Computed values

When a C vacancy near the interface of SiO2 on the polar faces of 4H-SiC (1.3 Å into the 4H-SiC from interface 1, the Si face, (0001), of 4H-SiC against SiO2, at a site bonded to 4 Si) is calculated with r²SCAN (remark: one site in one model; shallow levels aren't counted; the defect moves or rebonds away from this site; includes a wider rearrangement of the stack), the equilibrium defect charge at EF − EV = 0, referenced to the 4H-SiC valence band is 2 e and the equilibrium defect charge with EF aligned to the bottom of the conduction band of 4H-SiC is -2 e.